{"formula": "MnIrPt6", "sg": "C2/m", "xc": "r2SCAN + SOC", "MCA energy [meV per magnetic atom]": 2.8}
{"formula": "V2CuGa", "sg": "Pmmm", "xc": "r2SCAN + SOC", "MCA energy [meV per magnetic atom]": 0.017}
{"formula": "MnFe2Ir", "sg": "P4/mmm", "xc": "r2SCAN + SOC", "MCA energy [meV per magnetic atom]": 1.4}
{"formula": "CoIr", "sg": "P-6m2", "xc": "r2SCAN + SOC", "MCA energy [meV per magnetic atom]": 4.0}
{"formula": "Rb3MnCl5", "sg": "I4/mcm", "xc": "r2SCAN + SOC", "MCA energy [meV per magnetic atom]": -0.0017}
{"formula": "Ti4VN", "sg": "Cmc21", "xc": "r2SCAN + SOC", "MCA energy [meV per magnetic atom]": 0.019}
{"formula": "V2WMn3", "sg": "P4/mmm", "xc": "r2SCAN + SOC", "MCA energy [meV per magnetic atom]": -0.19}
{"formula": "HfMnRu2", "sg": "P4/mmm", "xc": "r2SCAN + SOC", "MCA energy [meV per magnetic atom]": -0.28}
{"formula": "Y2MnRu5B2", "sg": "P4/mbm", "xc": "r2SCAN + SOC", "MCA energy [meV per magnetic atom]": -0.78}
{"formula": "YMo2Fe2", "sg": "I4/mmm", "xc": "r2SCAN + SOC", "MCA energy [meV per magnetic atom]": -0.060}
{"formula": "MnCoB", "sg": "Pnma", "xc": "r2SCAN + SOC", "MCA energy [meV per magnetic atom]": 0.11, "magnetocrystalline anisotropy field μ₀H_A [T]": 1.7}
{"formula": "MnPd4Au3", "sg": "I4/mmm", "xc": "r2SCAN + SOC", "MCA energy [meV per magnetic atom]": -0.17}
{"formula": "Y6CrTe2", "sg": "P-62m", "xc": "r2SCAN + SOC", "MCA energy [meV per magnetic atom]": -0.19}
{"formula": "Mn3Ga2Al", "sg": "Cmmm", "xc": "r2SCAN + SOC", "MCA energy [meV per magnetic atom]": 0.0028}
{"formula": "MnGeSe3", "sg": "P21/m", "xc": "r2SCAN + SOC", "MCA energy [meV per magnetic atom]": 0.36, "magnetocrystalline anisotropy field μ₀H_A [T]": 3.7}
{"formula": "Li4CrTaO6", "sg": "C2", "xc": "r2SCAN + SOC", "MCA energy [meV per magnetic atom]": 0.0057}
{"formula": "KMgMoCl6", "sg": "P-31c", "xc": "r2SCAN + SOC", "MCA energy [meV per magnetic atom]": 0.027}
{"formula": "Mn4AuGaC2", "sg": "P-6m2", "xc": "r2SCAN + SOC", "MCA energy [meV per magnetic atom]": -0.15}
{"formula": "MnRuIr2", "sg": "P4/mmm", "xc": "r2SCAN + SOC", "MCA energy [meV per magnetic atom]": -2.7}
{"formula": "Hf4Mn2In5", "sg": "P2/m", "xc": "r2SCAN + SOC", "MCA energy [meV per magnetic atom]": 0.085}
{"formula": "SrIrO4", "sg": "Cmc21", "xc": "r2SCAN + SOC", "MCA energy [meV per magnetic atom]": 9.8}
{"formula": "Ca2Mn(BO3)2", "sg": "C2/m", "xc": "r2SCAN + SOC", "MCA energy [meV per magnetic atom]": 0.0063}
{"formula": "La2MnC4", "sg": "Ibam", "xc": "r2SCAN + SOC", "MCA energy [meV per magnetic atom]": 0.17}
{"formula": "Hf2Fe5B4", "sg": "Fmmm", "xc": "r2SCAN + SOC", "MCA energy [meV per magnetic atom]": 0.19}